Calculated properties

Calculations on ScPd2Sn2 (Pmmn) with r2SCAN yield a ρ of 8.11 g/cm³, an E_compound − E_competing phases of 12 meV/atom, a cohesive energy (E_coh) of 4.47 eV per atom and an electronic density of states at the Fermi level N(E_F) of 0.33 per eV per atom. With r2SCAN+rVV10, we obtain for alacranite (As8S9) a ρ of 3.45 g/cm³, an E_compound − E_competing phases of 5 meV/atom and a cohesive energy (E_coh) of 3.23 eV per atom. In experiments on it, the density is 3.43 g/cm³ (alacranite, directly measured). With r2SCAN+rVV10, we obtain for Sc3MgIn (Cmcm) a ρ of 3.98 g/cm³, an E_compound − E_competing phases of 19 meV/atom, a cohesive energy (E_coh) of 3.71 eV per atom and an electronic density of states at the Fermi level N(E_F) of 0.65 per eV per atom. Calculations on Ge2As2Te5 (P-3m1) with r2SCAN+rVV10 yield a ρ of 6.28 g/cm³, an E_compound − E_competing phases of 29 meV/atom and a cohesive energy (E_coh) of 2.96 eV per atom. Experimentally, it has a density of 6.3 g/cm³ (trigonal, X-ray density). Calculations on triclinic BiNiO3 with r2SCAN+U+rVV10 yield a ρ of 9.00 g/cm³ and an E_compound − E_competing phases of 21 meV/atom. With r2SCAN, we obtain for SrAl2O4 (Cmcm) a ρ of 4.74 g/cm³, an E_compound − E_competing phases of 232 meV/atom and a cohesive energy (E_coh) of 6.00 eV per atom. Calculations on Ta3V7Si6 (Cm) with r2SCAN yield a ρ of 8.05 g/cm³, an E_compound − E_competing phases of 33 meV/atom, a cohesive energy (E_coh) of 5.90 eV per atom and an electronic density of states at the Fermi level N(E_F) of 0.50 per eV per atom. With r2SCAN, we obtain for LaAg5Cd7 (Imm2) a ρ of 8.95 g/cm³, an E_compound − E_competing phases of 14 meV/atom, a cohesive energy (E_coh) of 2.15 eV per atom and an electronic density of states at the Fermi level N(E_F) of 0.50 per eV per atom. With r2SCAN, we obtain for In2SnS4 (C2/m) a ρ of 4.64 g/cm³, an E_compound − E_competing phases of 52 meV/atom and a cohesive energy (E_coh) of 3.47 eV per atom. In experiments on In11Sn5.5S22 (alloy), the density is 4.98 g/cm³ (single crystal, experimental density). With r2SCAN, we obtain for Ca2Co12P7 (P-6) a ρ of 6.72 g/cm³, an E_compound − E_competing phases of -26 meV/atom, a cohesive energy (E_coh) of 4.64 eV per atom and an electronic density of states at the Fermi level N(E_F) of 0.23 per eV per atom. With r2SCAN, we obtain for Zr3Ti2Ga3 (P63/mcm) a ρ of 6.43 g/cm³, an E_compound − E_competing phases of -8 meV/atom, a cohesive energy (E_coh) of 4.96 eV per atom and an electronic density of states at the Fermi level N(E_F) of 0.62 per eV per atom. With r2SCAN+rVV10, we obtain for Mg8Cd16Zn7CrSe32 (C2) a ρ of 4.97 g/cm³, an E_compound − E_competing phases of 26 meV/atom and a cohesive energy (E_coh) of 3.06 eV per atom.